First-principles data

formula; symmetry; system; theory; calculated VBM–CBM gap [eV]; observed
NaSnCl3; Pm; -; RS-DDH; 5.1; -
Sn2S3Se; C2/m; -; r2SCAN+rVV10; 1.2; -
calcium monoselenide; P63/mmc; -; B1WC; 3.1; CaSe (NaCl type, Fm-3m): band gap 3.85 eV (single crystal, 2 K, indirect, X conduction band to Γ valence band)
Al2CuPS2; I-4m2; -; DFT-PBEsol; 1.1; -
Zn4Ru2Y3; C2/m; (001) in-plane biaxial strain of +3%, no out-of-plane cell relaxation; HSEsol; 0.0; -
Mg3MnO4; Pmmm; -1.6% biaxial strain in the (010) plane; hybrid DFT (HSE06); 3.9; -
Zn5Cd3S4Se4; P3m1; pressurized to 6 GPa; TASK; 2.3; -
BaCrS2; P4/nmm; +3% biaxial strain in the (001) plane; r2SCAN+SOC; 0.0; -